Computed values

| crystal | symmetry | system | functional | remark | result | lab value |
|---|---|---|---|---|---|---|
| γ-ZrH | P42/mmc | - | PBEsol | - | formation energy -0.50 eV/atom | - |
| YCu4 | I4/mmm | (001) surface, 6.7 Å film | r2SCAN+D3(BJ)-ATM | - | work function 3.51 eV | - |
| Pd2CoCuIn8 | I4/mmm | - | HSE12s | - | electronic density of states near the Fermi level (within about 0.4 eV) 0.350 states/eV per atom; frequency of the highest optical mode at Γ in the computed cell 201.4 1/cm | - |
| orthorhombic Y4AlS3 | Cmmm, no. 65 | neutral missing Y atom (next to 2 Al and 4 S), 32-atom cell, μ_i = μ_i(pure element) | r2SCAN | - | E_form 2.35 eV | - |
| monoclinic TiVO4(001) surface | C2/m, no. 12 | 12.3 Å slab | MVS | - | total magnetic moment per atom 0.17 μ_B/atom | - |
| cubic MoZn3(111) surface | Pm-3m, no. 221 | 8.8 Å slab | rev-vdW-DF2 | - | work function 4.67 eV | - |
| ZnAl | P4/nmm | (100) surface, 12.7 Å film | r2SCAN | - | work function 4.11 eV | - |
| monoclinic Sc4InS2 | P21/m, no. 11 | I dopant on a S site, substitution level 1/8 | r2SCAN+SOC | - | electronic density of states near the Fermi level (within about 0.4 eV) 0.631 states/eV per atom | - |
| tetragonal VMn2Zn(110) surface | P4/mmm, no. 123 | 4.1 Å slab | LDA | doubtful | total magnetic moment per atom 0.83 μ_B/atom | - |
| Al3B4N6As | R3m | Ge substituting for B (site 1 of 4), 25% Ge | HISS | - | electronic density of states near the Fermi level (within about 0.4 eV) 0.124 states/eV per atom | - |
| tetragonal SrPt3Ga4 | P4/mmm, no. 123 | Ni dopant on a Pt site (5-fold site), x_Ni = 16.7% | HSE06 | - | electronic density of states near the Fermi level (within about 0.4 eV) 0.370 states/eV per atom | - |
| orthorhombic SrSnO3 | Pnma | Bi substituting for Sr, 1 in 8 | LDA | - | theoretical width of the largest electronic gap close to E_F 1.979 eV; theoretical electronic gap between occupied and empty levels 0.000 eV | undoped SrSnO3 (orthorhombic, Pnma): optical gap = 3.88 eV (powder, UV-Vis reflectance) |